Computed values

PBE gives MgS (F-43m) a Poisson's ratio (Hill average) of 0.341, a longitudinal speed of sound in a polycrystal of 6.363 km/s, a transverse speed of sound in a polycrystal of 3.125 km/s and an elastic Debye temperature of 366.8 K. LDA gives SnSiS<sub>4</sub> (P-4m2, no. 115) a hole mass (harmonic mean over directions) of 1.101 m_e, a shear modulus (Hill average) of 19.32 GPa, a Young's modulus (Hill average) of 49.53 GPa, an elastic constant C11 of 148.9 GPa and an elastic constant C12 of 0.68 GPa. HSEsol gives HgCd<sub>4</sub>S<sub>4</sub>Se (I-4m2, no. 119) a computed band gap of 1.60 eV. MACE-MPA-0 (machine-learned potential) gives Ba3HfSn2O9 (P4/mmm) a shear modulus (Hill average) of 86.96 GPa, a Young's modulus (Hill average) of 216.4 GPa, a Poisson's ratio (Hill average) of 0.244, a longitudinal speed of sound in a polycrystal of 5.930 km/s, a transverse speed of sound in a polycrystal of 3.449 km/s and an elastic Debye temperature of 464.9 K. LDA predicts that CoSbO<sub>4</sub> (I-4m2, no. 119) (remark: doubtful) has a largest spin moment on one atom of 0.564 μB. SevenNet-0 (machine-learned potential) gives Cd<sub>4</sub>SeTe<sub>3</sub> (R3m, no. 160) an energy relative to the Cm structure of 2.08 meV/atom. r2SCAN predicts that NbWAl (P-6m2) has a volume of 16.7 Å³/atom. PBE predicts that InAu<sub>2</sub>Sb (P-6m2, no. 187) (on the lattice of InCu2Sb) has a density of states within about 0.2 eV of the Fermi level of 0.279 states/eV per atom, a mean Fermi velocity of 9.894 10⁵ m/s, a Drude plasma energy (mean over directions) of 6.484 eV, a Drude plasma energy (in the basal plane) of 6.879 eV, a Drude plasma energy (along c) of 5.614 eV and a resistivity times mean free path, ρλ (mean over directions) of 13.38 10⁻¹⁶ Ω m².